According to rev-vdW-DF2, ZnMe2 adsorbed on bare RuAl(110) (coverage 1.00 per nm², intact) (remark: at best metastable, as a reacted form is lower in r2SCAN+rVV10) has a minimum Zn-Ru distance between adsorbate Zn and surface Ru of 2.53 Å.